Computed values

At the SG4 level, Pd2AlCu in No. 51 (superlattice period 2 + 2) shows a mean atomic volume of 13.4 Å^3/atom. According to GGA-PBEsol, ordered KSn0.5Ge0.5As0.5Sb0.25P0.25 in No. 6 (superlattice period 2 + 2) (remark: doubtful: the gap is so narrow that the bands may be inverted) has an electron effective mass m* of 0.24 m0. At the TASK level, ErVS4 in No. 141 shows a net spin moment of 0.50 Bohr magnetons per atom. At the PET-MAD-S 1.6 (machine-learned potential) level, Nb5Ag in No. 65 shows an incompressibility of 141 GPa. Experiment gives PdAl (phase not stated) a formation enthalpy of -39 kcal/mol, or -0.846 eV/atom (298 K). At the rev-vdW-DF2 level, CsCl-type PdAl shows a formation energy from the elements of -0.86 eV atom⁻¹. According to r²SCAN, ordered TaZrInAl0.5Ga0.5 in No. 99 (superlattice period 1 + 1) has a density of electronic states g(E) within roughly 0.4 eV on either side of the Fermi level of 0.449 states/eV per atom. At the GGA-PBEsol level, Ti2Pt2CuPdAu2 in No. 115 (superlattice period 2 + 2) shows a mean atomic volume of 14.9 Å^3/atom. At the r2SCAN+rVV10 level, ordered GeSe0.25S0.25Te0.5 in No. 6 (superlattice period 2 + 2) shows a mean atomic volume of 26.3 Å^3/atom. According to LDA, LuSe2 in P4/nmm (remark: doubtful: it includes the strain energy of another functional's geometry) has a formation energy from the elements of -1.50 eV atom⁻¹. According to SevenNet-0 (machine-learned potential), ordered Ba0.5Sr0.5NiSn in No. 8 (superlattice period 1 + 1) has a formation energy from the elements of -0.48 eV atom⁻¹. According to GGA-PBEsol, Ti10VCr in No. 189 (superlattice period 1 + 1) has a density of electronic states g(E) within roughly 0.4 eV on either side of the Fermi level of 1.414 states/eV per atom, an electron spin polarization in an energy window around EF of 8.11 % and a maximum local spin moment of 1.774 μ_B. According to r²SCAN, Cd2HfAlPd4 in P4/mmm (1 + 1 superlattice) has a mean atomic volume of 16.5 Å^3/atom. At the r²SCAN level, BaLiCuO2 in Imma (1 + 1 superlattice) shows a formation energy from the elements of -1.84 eV atom⁻¹. At the r²SCAN level, PdCuSe4 in P2/m shows a density of electronic states g(E) within roughly 0.4 eV on either side of the Fermi level of 0.421 states/eV per atom. According to r²SCAN, NaAgCd2In2S6 in No. 7 (superlattice period 2 + 2) has a mean atomic volume of 25.6 Å^3/atom. According to r²SCAN, BeCd2SSe2 in No. 44 has a formation energy from the elements of -0.77 eV atom⁻¹.